At the DFT-r2SCAN level, orthorhombic Ti3AuAl2 (Cmmm) shows a main component V_zz of the EFG tensor at Al of -2.47 ×10²¹ V/m², an asymmetry parameter of the electric field gradient at Al of 0.06, a magnitude of C_Q(Al) of 8.74 MHz and a highest NQR transition frequency for Al of 2.62 MHz.
At the DFT-r2SCAN level, TiV5Ir2 (P-4m2) shows a main component V_zz of the EFG tensor at Ti of 3.60 ×10²¹ V/m², an asymmetry parameter of the electric field gradient at Ti of 0.00, a magnitude of C_Q(Ti) of 21.5 MHz and a highest NQR transition frequency for Ti of 4.61 MHz.